DFT results

We ran PBEsol on V4Ir (#12) and found that its density of states within about 0.2 eV of the Fermi level is 0.716 states/eV per atom, its shear modulus (Hill average) is 102.9 GPa, its Young's modulus (Hill average) is 270.7 GPa, its Poisson's ratio (Hill average) is 0.315, its longitudinal speed of sound in a polycrystal is 6.154 km/s and its transverse speed of sound in a polycrystal is 3.196 km/s.

We ran r²SCAN+rVV10 on VMoS2Se2 (P-6m2) and found that its density of states within about 0.2 eV of the Fermi level is 0.265 states/eV per atom, its spin polarisation near the Fermi level is -37.09 % and its largest spin moment on one atom is 1.001 μB.

When Ca2ZnAl (#63) is calculated with HSE06, the density of states within about 0.2 eV of the Fermi level is 0.504 states/eV per atom.

When Ga3P2Bi (#156) (lattice fixed to that of Ga3P2Sb) is calculated with PBEsol, the density of states within about 0.2 eV of the Fermi level is 0.172 states/eV per atom.

We ran HSE06 on Mg2Sn3 (R-3m) (remark: doubtful) and found that its density of states within about 0.2 eV of the Fermi level is 0.383 states/eV per atom.

We ran HSE06 on ScHfRuPt (#216) and found that its density of states within about 0.2 eV of the Fermi level is 0.575 states/eV per atom and its mean Fermi velocity is 5.398 10⁵ m/s.

We ran AM05 on Cu3O (P-31m) and found that its density of states within about 0.2 eV of the Fermi level is 0.237 states/eV per atom.

We ran PBEsol on NiIr7 (#225) and found that its density of states within about 0.2 eV of the Fermi level is 1.087 states/eV per atom, its spin polarisation near the Fermi level is 2.54 %, its shear modulus (Hill average) is 212.3 GPa, its Young's modulus (Hill average) is 532.8 GPa, its elastic constant C11 is 575.6 GPa and its elastic constant C12 is 255.3 GPa.